When layered hexagonal (held flat) AlN with Y on 16.7% of the cation sites, with the dopants confined to every second basal plane (stress-free, Al40Y8N48 cell) is calculated with HSE06 on r2SCAN+rVV10 geometries (remark: not checked against measurements), the VBO vs. wurtzite phase, anion-site alignment is 1.03 eV and the conduction band edge position relative to the wurtzite conduction band edge, aligned at the anions is 0.02 eV.
When a bilayer of HfSSe (Se-Hf-S from the bottom) on HfSe2 in AbC AbC stacking (sites lettered from the bottom, anions in capitals, strained to a common lattice) is calculated with rev-vdW-DF2 (remark: not checked against measurements), the energy of the valence band top measured from the vacuum level above is -5.558 eV and the conduction band edge E$_c$ relative to the vacuum level on the upper side is -5.201 eV.
When a Ga atom (bonded to 4 O; to 5 O without the defect; 2.49 Å from the defect) at interstitial H (charge -1; as a hydroxyl; nearest metals Ga at 2.5 Å, Ga at 2.5 Å, In at 2.6 Å, In at 2.7 Å and In at 2.8 Å) in amorphous InGaZnO_x (In/Ga/Zn molar ratio 4/1/1) is calculated with r2SCAN (remark: not checked against measurements; a learned potential made the glass; the structure isn't a minimum in HSE06; metals trap two of the electrons, and in HSE06 such forms are almost never as stable as charge +1; without the cell's charged background, about 0.2 eV higher per unit of positive charge; with the core hole its sign may differ), the Ga 1s XPS binding energy shift (initial-state approximation) referenced to the mean of all Ga sites in the defect-free film is 0.47 eV and the Ga 1s binding energy shift in the initial-state approximation, relative to the same atom without the defect is 0.54 eV.
We ran r2SCAN+rVV10 on anatase TiO$_2$ (101) (bulk I41/amd, free-standing slab, 6 cation layers) (2×1 lateral cell (39 Å²), no adsorbates, 1 substitutional La at Ti sites and 1 H_i, dopants in cation layer 1 from the surface) (remark: not checked against measurements) and found that its average bond-vector distortion on doping, cation layer 1 counted from the dopant side is 0.37 angstrom, its average bond-vector distortion on doping, cation layer 2 counted from the dopant side is 0.10 angstrom, its average bond-vector distortion on doping, cation layer 3 counted from the dopant side is 0.04 angstrom, its average bond-vector distortion on doping, cation layer 4 counted from the dopant side is 0.02 angstrom, its average bond-vector distortion on doping, cation layer 5 counted from the dopant side is 0.01 angstrom and its average bond-vector distortion on doping, cation layer 6 counted from the dopant side is 0.01 angstrom.